Simulation summary

With HSE06+D3, we obtain for ZrBr2I2 (C2/c) a mean distance from Br to its nearest neighbour of 2.475 Å. Calculations on NaLiNb2Te4 (C2/m) with PET-MAD-S 1.6 (machine-learned potential) yield a volume of 24.2 Å³/atom. Calculations on Sr-site Hf (9-fold site) in Ruddlesden–Popper Sr3Ti2O7 (16.7% Hf-doped) with r²SCAN (remark: doubtful: a label or description may not fit the structure that was computed) yield a mean distance from the doped site to its 9 nearest neighbours of 2.466 Å. With GGA-PBEsol, we obtain for Ti4CuZn (P4/mmm) an energy of formation of -0.15 eV/atom. With GGA-PBEsol, we obtain for a film with its surfaces parallel to the (110) planes of Au5CuBi4 (thickness ~12 Å, As replacing the outermost Bi atoms) a mean distance to the nearest neighbour of 2.620 Å, a height between the outermost atoms of 9.891 Å and a distance from a replaced site to the nearest atom of the rest of the film of 2.494 Å. Calculations on Rb2TeBr4I2 (C2/m) with HSE yield a volume of 40.8 Å³/atom. Calculations on Sb-site Sn in Sc4SbTe3 (Cmmm) (1 out of 4) with r²SCAN yield a lattice constant a of 8.353 Å, a lattice constant b of 11.79 Å, a lattice constant c of 4.158 Å, a mean distance from the doped site to its 6 nearest neighbours of 2.861 Å and a change in volume per atom of 0.095 %. With GGA-PBEsol, we obtain for a (10-10) slab of KSrSb (P6_3/mmc) (10.0 Å slab) a work function of 3.55 eV. Calculations on the (100) surface of Pt7Ga2Sn (I4/mmm) (8.1 Å film) with mBEEF yield a density of states within about 0.2 eV of the Fermi level of 0.513 states/eV per atom. With DFT-LDA, we obtain for W2P3 (C2/m) a density of states within about 0.2 eV of the Fermi level of 0.330 states/eV per atom. Calculations on Li substituting for Zn in Mg6ZnAl (C2/m) (1 in 4) with GGA-PBEsol yield a density of states within about 0.4 eV of the Fermi level of 0.391 states/eV per atom. With PET-OMat-S (machine-learned potential), we obtain for B-site Cu in c-BAs (1 out of 27) a substitution energy of 1.77 eV.